Computed values

Compound	Symmetry	Case	Theory	Remark	Result	lab value
monoclinic Cs1 Na2 S3 Sb1 Se1	#8	-	SOGGA11	-	mean clamped-ion dielectric constant 3.528; n_∞ (orientational average) 1.878	-
orthorhombic Ba1 Ga2 Se2 Te2	#66	-	r2SCAN+D3(BJ)-ATM	-	mean clamped-ion dielectric constant 6.270; n_∞ (orientational average) 2.504	-
Ga4AlAs5	I-4	-	GGA-PBEsol	doubtful	mean clamped-ion dielectric constant 12.84; lattice thermal conductivity (κ_xx + κ_yy + κ_zz)/3 at 300 K 28.33 W/(m·K); κ_lat ⊥ c at 300 K 28.39 W/(m·K); lattice contribution to the c-axis thermal conductivity at 300 K 28.20 W/(m·K); directionally averaged lattice thermal conductivity at 300 K without isotope scattering 28.68 W/(m·K); n_∞ (orientational average) 3.584	-
α′-Ga2S3	#9	-	r²SCAN	-	mean clamped-ion dielectric constant 5.460; n_∞ (orientational average) 2.337	Ga2S3 (γ, F-43m): electronic permittivity 5.8 (298 K, infrared reflectivity)
orthorhombic C1 K1 N1	#62	-	LDA	-	mean clamped-ion dielectric constant 1.584; n_∞ (orientational average) 1.259	C1 K1 N1 (Fm-3m): refractive index 1.41 (single crystal, at 589 nm, 298 K)
cubic strontium aluminum niobium oxide (Sr2AlNbO6)	#225	-	r²SCAN	-	mean clamped-ion dielectric constant 4.237; n_∞ (orientational average) 2.058; birefringence n_∥ − n_⊥ relative to the optic axis 0.000	-
trigonal indium gallium phosphide (InGa3P4)	#156	-2.4% biaxial strain in the (10-10) plane	GGA-PBEsol	doubtful	mean clamped-ion dielectric constant 10.44; n_∞ (orientational average) 3.231	-
cubic Na8 S3 Se1	#221	-	GGA-PBEsol	-	mean clamped-ion dielectric constant 3.659; lattice thermal conductivity (κ_xx + κ_yy + κ_zz)/3 at 300 K 3.528 W/(m·K); directionally averaged lattice thermal conductivity at 300 K without isotope scattering 3.546 W/(m·K); n_∞ (orientational average) 1.913; birefringence n_∥ − n_⊥ relative to the optic axis 0.000	-
trigonal cesium indium telluride (CsInTe)	#156	-	GGA-PBEsol	doubtful	mean clamped-ion dielectric constant 7.643; n_∞ (orientational average) 2.765	-
tetragonal Ag2 Be1 Ge1 S4	#82	-	r2SCAN+D3(BJ)-ATM	-	mean clamped-ion dielectric constant 6.451; n_∞ (orientational average) 2.540	-
orthorhombic magnesium cadmium sulfide (Mg2Cd3S5)	#44	-	r²SCAN	-	mean clamped-ion dielectric constant 4.694; n_∞ (orientational average) 2.167	-
monoclinic indium tin oxide (In4SnO8)	#12	-0.8% uniaxial strain along [001]	GGA-PBEsol	doubtful	mean clamped-ion dielectric constant 4.605; n_∞ (orientational average) 2.146	-
trigonal barium hafnium vanadium oxide (BaHfV2O8)	#164	-1% biaxial strain in the (10-10) plane	GGA-PBEsol	-	mean clamped-ion dielectric constant 3.955; n_∞ (orientational average) 1.989	-
orthorhombic calcium gallium aluminum sulfide (CaGaAlS4)	#63	-	GGA-PBEsol	-	mean clamped-ion dielectric constant 5.170; n_∞ (orientational average) 2.274	-
PbTe	P21/m	at 1.5 GPa	GGA-PBEsol	doubtful	mean clamped-ion dielectric constant 32.27; n_∞ (orientational average) 5.681	PbTe (Fm-3m) at ambient pressure: electronic permittivity 33 (approximate value), refractive index 5.48 (at 18520 nm)
tetragonal cesium silver magnesium telluride (CsAgMgTe2)	#119	-	BLYP	-	mean clamped-ion dielectric constant 5.838; n_∞ (orientational average) 2.416; birefringence n_∥ − n_⊥ relative to the optic axis -0.187	-